According to r²SCAN+rVV10, the etch step (*N)(*O)2SiF + HCl(g) → (*N)(*O)SiClF + *OH (HCl breaking the Si-O back bond) on amorphous Si2N2O with 1.7 NH2, 3.4 OH and 3.4 NH per nm² (at the Si that starts bonded to F at 1.59, O at 1.62, O at 1.62 and N at 1.70 Å, whose 1.62 Å bond breaks, 1.18 nm² cell) (remark: this method missed its lab check on barriers; a proton is already shared or passed in the adsorbed state; its edge-sharing tetrahedra may be unusually reactive; one patch of a glass that a learned potential made; one site of one small amorphous model; the surface is metastable, as it has a lower form) has an E(TS) − E(adsorbed reactants) of 1.30 eV.

According to r²SCAN+rVV10, the reaction O-H* + GeH4 → O-GeH3* + H2 (first ligand exchange) on (101) surface of α-cristobalite SiO2 with 4.9 Q³ silanols per nm² (cell area 1.63 nm²) (remark: this method missed its lab check on barriers) has an E(TS) − E(adsorbed reactants) of 2.01 eV, a barrier height measured from the separated reactants of 1.78 eV, an E_a,rev (from adsorbed products) of 2.05 eV and an overall ΔE‡ including the desorption step (greatest rise from any state to any that follows it) of 2.01 eV.

At the rev-vdW-DF2//r²SCAN+rVV10 level, the etch step (*Ge)SiH(OH)2 + HF(g) + H2O(g) → *GeH + H2O(g) + SiHF(OH)2(g) (HF breaking the last Si-Ge back bond, with H2O as the proton's relay) on Ge(111), with one H on each top Ge atom (1.25 nm² cell) (remark: r2SCAN+rVV10 missed its lab check on barriers) shows an E(TS) − E(adsorbed reactants) of 0.94 eV, an energy of the transition state with respect to the infinitely separated reactants of -0.15 eV and a reverse barrier height measured from the adsorbed product state of 1.55 eV.

At the HSE06-D3(BJ)//r²SCAN+rVV10 level, the reaction C(CH3)3* → H* + CH2C(CH3)2(g) (β-hydride elimination; the group's β H atom goes to the As atom that bore the alkyl) at the two atoms of one dimer (As-C(CH3)3 and bare As) on otherwise bare β2(2×4)-reconstructed GaAs(001) surface (first-layer dimer, supercell area 2.55 nm²) (remark: not checked against measurements; a higher saddle may lie on the way; a lower path may exist; other bonds change too; the saddle covers only part of the step; the surface rearranged as it relaxed) shows an E_act of 1.93 eV and an activation energy of the reverse reaction starting from the adsorbed products of 0.69 eV.

According to r²SCAN+rVV10, the reaction OH* + tBuOH → OtBu* + H2O (surface group's replacement) on anatase TiO2(001) ALD starting surface with 4.7 terminal hydroxyls (OH) per nm² (1.28 nm² supercell) (remark: not checked against measurements) has a surface reaction barrier from the adsorbed reactant, E_act of 0.33 eV, an E_TS − E(separated reactants) of -0.61 eV, an activation energy of the reverse reaction starting from the adsorbed products of 0.17 eV and an E_a,overall incl. desorption (largest energy increase from any state to a later one) of 0.56 eV.

At the HSE06-D3(BJ)//r²SCAN+rVV10 level, the etch step F(g) → F (on its neighbour Si), with the surface's Si-Si (the named bond) parted (the first reaction of F• near the Si-Si dimer bond of (*Si)2(*SiCl)SiCl) on dimer-reconstructed Si(100)-(2×1) surface with each dimer atom capped by one Cl (1.18 nm² supercell) (remark: this method missed its lab check on barriers; a barrierless path may exist; a lower path may exist; another bond may react more easily; its electronic state is in doubt; semilocal DFT tends to lower or remove radicals' barriers; the etchant has already bound at the start; the saddle may be that of another motion) shows a ΔE‡ from an intermediate of 0.47 eV, an E_TS − E_separated reactants of -1.89 eV and an overall energy barrier (largest energy rise from any state to any later state) of 0.47 eV.

According to RPBE//r²SCAN+rVV10, the reaction N-H* + NiCp2 → N-Ni(C5H5)* + CpH (first ligand exchange) on (0001) surface of β-Si3N4 covered by 6.0 NH2 and 6.0 NH per nm² (1.50 nm² supercell) (remark: r2SCAN+rVV10 missed its lab check on barriers; a second program differs on some of this step's energies) has a surface reaction barrier from the adsorbed reactant, E_act of 2.41 eV, an E_TS − E(separated reactants) of 2.67 eV, an activation energy of the reverse reaction starting from the adsorbed products of 1.38 eV and an E_a,overall incl. desorption (largest energy increase from any state to a later one) of 2.67 eV.

According to r²SCAN+rVV10, the reaction H(g) + F* → HF(g) (abstraction by a radical) at a surface C atom on otherwise H-covered diamond(001)-2×1 (neighbouring C atom carrying H, lateral cell area 1.01 nm²) (remark: this method missed its lab check on barriers) has a surface reaction barrier from the adsorbed reactant, E_act of 0.87 eV, an E_TS − E(separated reactants) of 0.80 eV, an activation energy of the reverse reaction starting from the adsorbed products of 2.03 eV and an E_a,overall incl. desorption (largest energy increase from any state to a later one) of 0.87 eV.

According to RPBE//r²SCAN+rVV10, the reaction Br* + H* → HBr(g) (recombinative desorption) at two neighbouring rebonded atoms at a step's foot (Si-Br and Ge-H) on otherwise H-terminated Si(001)-(2×1) with rebonded SB steps (4.73 nm² supercell) (remark: r2SCAN+rVV10 missed its lab check on barriers; a lower path may exist; no saddle was found) has an E_act of 2.44 eV.

According to HSE06-D3(BJ)//r²SCAN+rVV10, the reaction Al(CH3)2* → AlCH3* + CH3* (decomposition of an adsorbed fragment; the group's CH3 moves to a surface Al atom that is three or more bonds from its site, and its Al atom bonds to a surface N atom that is two bonds from its site) at two bonded surface atoms (Al-H and N-Al(CH3)2) on (10-10) surface of AlN, otherwise clean (cell area 1.23 nm²) (remark: r2SCAN+rVV10 missed its lab check on barriers) has a barrier height ΔE‡ of 0.16 eV and a reverse barrier height of 0.47 eV.

At the HSE06-D3(BJ)//r²SCAN+rVV10 level, the reaction O-H* + SiCl4 → O-SiCl3* + HCl (first ligand exchange) on hydroxylated bixbyite In2O3(111) with 3.4 bridging OH nm⁻² (cell area 1.78 nm²) (remark: r2SCAN+rVV10 missed its lab check on barriers; a barrierless path may exist; a higher saddle may lie on the way; the saddle covers only a later part of the step) shows an activation energy, taken as the largest minimum-to-saddle rise of 0.11 eV, a barrier height measured from the separated reactants of -1.57 eV and an overall ΔE‡ including the desorption step (greatest rise from any state to any that follows it) of 0.48 eV.

According to r²SCAN+rVV10, the ligand transfer F* + BCl3 → Cl* + BFCl2, which hands Cl to a top Mg atom (originally bonded to 5 F; already with 1 Cl in place of as many F) on MgF2 (110) (1.58 nm² supercell) (remark: this method missed its lab check on barriers; a lower path may exist) has a forward activation barrier starting from the adsorbed reactant of 1.05 eV, an E_TS − E_separated reactants of -0.05 eV and an E_a,rev (from the adsorbed products) of 0.32 eV.

According to rev-vdW-DF2 on r²SCAN+rVV10 geometries, the reaction Si-O + H2 → Si-H + H-O of one molecule with one Si-O bond in amorphous Si4O5N2 (at the bond with the lowest transition state found) (remark: barely checked against measurements; a learned potential made the glass; probably about 0.2 eV too low, to judge by coupled cluster on molecules) has an activation energy E_a from the lowest-energy pre-reaction state at the bond of 0.83 eV.

According to RPBE//r²SCAN+rVV10, the etch step *MoI + *I → MoI2(g) (the Mo is an adatom, and takes I from the terrace) on Mo(110) with a terrace I density of 0.9 per nm² (1.12 nm² supercell) (remark: not checked against measurements; a higher saddle may lie on the way) has an E_act of 0.29 eV and an E_a,rev (from the adsorbed products) of 0.12 eV.

At the r²SCAN+rVV10 level, the etch step (*C)2Si(OH)2 + H2O(g) → (*C)Si(OH)3 + *CH (H2O breaking the Si-C back bond; once the site has reacted with 1 H2O) on 4H-SiC(0001), with one H on each top Si atom (0.98 nm² cell) (remark: this method missed its lab check on barriers; on the hexagonally stacked one of this polytype's two terraces) shows an E(TS) − E(adsorbed reactants) of 2.21 eV, an energy of the transition state with respect to the infinitely separated reactants of 1.79 eV and an activation energy of the reverse reaction of 2.37 eV.

According to r²SCAN+rVV10, the etch step CF4(g) → CF3 (on 1 O and 1 Zr) + F (on 2 Zr) (CF4 breaking its C-F bond) on adsorbate-free monoclinic ZrO2(001) (cell area 1.07 nm²) (remark: not checked against measurements; the surface is metastable, as it has a lower form) has an E(TS) − E(adsorbed reactants) of 1.53 eV, an energy of the transition state with respect to the infinitely separated reactants of 1.16 eV, an activation energy of the reverse reaction of 4.35 eV and an overall activation energy (maximum energy increase from any state to any subsequent state) of 1.53 eV.

At the rev-vdW-DF2//r²SCAN+rVV10 level, the reaction O-BCl2* + H2O → O-BCl(OH)* + HCl (co-reactant's ligand exchange; following O-H* + BCl3 → O-BCl2* + HCl; the grafted B is bonded to two O of the surface) on hydroxylated m-HfO2(-111) surface with 2.3 nm⁻² terminal and 2.3 nm⁻² bridging OH (cell area 1.31 nm²) (remark: r2SCAN+rVV10 missed its lab check on barriers; the barrier may be largely the molecule's release from another site; the reference surface relaxed to a lower form) shows an E(TS) − E(adsorbed reactants) of 1.58 eV and a barrier height measured from the separated reactants of 0.43 eV.

At the RPBE//r²SCAN+rVV10 level, the ligand transfer F* + HCl → Cl* + HF, which hands Cl to a top Sn atom (originally bonded to 5 O and 1 F) on rutile SnO2(110) fluorinated to a coverage of 9.3 F atoms/nm² (1.29 nm² supercell) (remark: r2SCAN+rVV10 missed its lab check on barriers; sensitive to the slab's thickness) shows a forward activation barrier starting from the adsorbed reactant of 1.11 eV, an E_TS − E_separated reactants of 1.14 eV, an E_a,rev (from the adsorbed products) of 1.19 eV and an E_a,overall (largest rise from any state to a later one, incl. desorption) of 1.14 eV.